Simulation summary

[r²SCAN+rVV10] monoclinic CaBaSiS4 (P21/m, no. 11), (10-1) face, outermost layer Ca, subsurface 3 S, from the bulk band edges: ionization energy = 4.8 eV
[r²SCAN with HSE06 band edges] SrMgB2O5 (P21/c), interstitial O (remark: further charges may be stable): unpaired electrons (charge 0) = 0.00, unpaired electrons (charge -1) = 1, unpaired electrons (charge -2) = 0.00
[r²SCAN+rVV10] orthorhombic GaYBa2Te5 (Cmc21, no. 36), (100) face, outermost layer half a plane of GaYBa2Te5, subsurface GaYBa2Te5, from the bulk band edges: ionization energy = 4.7 eV
[DFT-r2SCAN] hexagonal MnZr6Se2 (P-62m, no. 189), (11-20) face, outermost layer 2 Zr, subsurface MnSe2: work function = 3.0 eV